otherwise H-covered Si(110), band of the Si-Cl stretch of Cl bonded to Si (one mode per cell) at the reacting site after the step SnCl4(g) → SnCl3* + Cl* (at two bonded surface atoms (bare Si and bare Si)), 1.3 nm² cell; r²SCAN+rVV10 (remark: the product may have lower forms); mean length of the stretching bonds 2.077 Å; Cartesian force constant between the bond's two atoms (along the bond) 13.4 eV/Å²
gaseous TaH2F3, name: trifluorodihydridotantalum; binary-encounter-Bethe (BEB) theory on G0W0 levels//ωB97X-D3(BJ) (remark: not checked against measurements); peak total electron-impact ionization cross section 8.36 Å²; electron energy at the peak of the ionization cross section 100 eV
fluorine-terminated m-HfO$_{2}$(-111) with a F surface density of 18.3 nm⁻², reaction Hf(acac)3* + F* → Hf vacancy + HfF(acac)3(g) at a top Hf atom (originally bonded to 6 F; already out on the surface, 6.3 Å from its lattice site), reconstructed surface, 1.31 nm² cell; rev-vdW-DF2//r²SCAN+rVV10 (remark: not checked against measurements; crowded by its periodic images; the surface has many rebuilt forms, and lower ones may exist; the surface is metastable, as it has a lower form); desorption energy of the etch product 3.35 eV
amorphous InGaZnO4 of low density (5.53 g/cm³), O atom (neighbours Ga at 1.80 Å (which has 4 O), In at 2.13 Å (5 O), In at 2.20 Å (5 O); 2.74 Å from the defect) at an O vacancy (charge 0; the missing O was bonded to 2 In and 2 Ga; nearest metals Ga at 1.8 Å, In at 1.9 Å, Ga at 2.4 Å, In at 2.6 Å and Ga at 3.4 Å), 1 eV broadening, energy scale calibrated to ZnO's measured peak; r²SCAN with half a core hole (remark: not checked against measurements; a learned potential made the glass); peak cross-section of the O K-edge absorption (1st of 3 peaks) 0.98 Mb; peak cross-section of the O K-edge absorption (2nd of 3 peaks) 1.16 Mb; peak cross-section of the O K-edge absorption (3rd of 3 peaks) 0.50 Mb
polar o-phase (Pca21) ZrO$_{2}$(001) with RuAl(110) top and bottom contacts shorted together, 8 cation planes thick, CsCl-type RuAl strained to fit the film, abrupt single-domain model, polarization counted from cubic fluorite, polarized from bottom to top, with one O moved from the film's outermost layer into the electrode at the top interface, one per 80 Å², neutral cell; r²SCAN+rVV10 (remark: this method missed its lab check; includes a change in the film far from the defect; includes a slide or shear of the stack); energy to move that O into the electrode 1.96 eV
bare TiO$_{2}$ rutile (110) surface, surface Ti atom (bonded to 5 O, and to O of the adsorbate; 1.3 Å below the adsorbate-free surface's top heavy atom; one of 2 alike) beside reacted HCOOH (split into CHO2 (on Ti) and H (on O)), at a coverage of 0.87/nm²; r²SCAN on r²SCAN+rVV10 geometries (remark: other products may be lower); Bader charge of Ti (ground state) 2.34 e
a Ga dangling bond (backed by three N) with added F near the interface of Si3N4 on the polar faces of GaN, 0.6 Å into the GaN from interface 1, the Ga face, (0001), of GaN against Si3N4; r2SCAN (remark: one site in one model; the site was built around H, so may be tight; a lower structure may be missing; the passivant also bonds to other atoms; not checked against measurements); binding energy (positive if bound) relative to a free F atom (charge 0 before and after) 6.33 eV; binding energy (positive if bound) relative to a free F atom (Fermi level at mid-gap of GaN) 5.55 eV
Si–O bond cleavage in SiF$_{3}$-OHf(OH)$_{3}$ (hafnium silicate cluster model) by OH⁻ in aqueous solution, associative pathway, 3 additional explicit waters, etchant concentration 1 mol/L; ωB97M-V/C-PCM//B3LYP-D4 (remark: this method missed its lab check; includes the metal's uptake of water; the metal may hold too few waters; forms with a further bridge, which can be much lower, were left out); Gibbs energy of the reactant complex relative to the separated reactants (25 °C) -127.9 kJ/mol; Gibbs energy of the first transition state relative to the separated reactants (Si-O forms and H transfer, 25 °C) -109.3 kJ/mol; Gibbs energy of the first intermediate relative to the separated reactants (adduct, 25 °C) -138.2 kJ/mol; Gibbs energy of the second transition state relative to the separated reactants (2 H transfers, 25 °C) -92.2 kJ/mol; Gibbs energy of the second intermediate relative to the separated reactants (adduct, 25 °C) -118.7 kJ/mol; Gibbs energy of the third transition state relative to the separated reactants (Si-O forms and H transfer, 25 °C) -99.8 kJ/mol
SiBr$_{3}$CH$_{3}$ adsorbed on the Si-terminated HfSi(210) surface (b < c < a); rev-vdW-DF2 (remark: this method missed its lab check on binding energies); harmonic free energy of adsorption at 10 Pa (200 °C) 0.40 eV; harmonic free energy of adsorption at 10 Pa (300 °C) 0.66 eV; harmonic free energy of adsorption at 10 Pa (400 °C) 0.91 eV
free-standing GeO$_{2}$ in the rutile structure (P42/mnm, (110) slab, thickness = 4 cation layers), (2×1) cell, 4 HF(ads)/36 Å² on each side; r²SCAN+rVV10 (remark: not checked against measurements); surface stress along the cell's 5.75 Å edge (positive if tensile) -0.37 N/m; surface stress perpendicular to the cell's 5.75 Å edge (positive if tensile) 0.32 N/m; magnitude of the shear surface stress along the cell's 5.75 Å edge 0.00 N/m
α-GaN, Au$_{i}$, charge +2, spin 1/2, about Cs symmetry, nucleus: Ga with 4 N at 1.94 to 1.96 Å, 3.24 Å from the atom with the most spin; DD-PBE0 on HSE06 geometries; quadrupole coupling eQVzz/h of ⁶⁹Ga 2.82 MHz; net spin on the atom (in its Voronoi cell) -0.001 electrons
Mo(C₆H₆)(CO)₃* dissociation into Mo(CO)₃* and C₆H₆* on H-precovered Mo(110) (11.4 H/nm²), A = 1.75 nm²; rev-vdW-DF2 (remark: this method missed its lab check on clean surfaces' barriers; the surface itself rearranges; only an estimate, as no saddle converged; the clean surface's value is doubtful); energy of the transition state less that on the clean surface, both relative to the gas 4.04 eV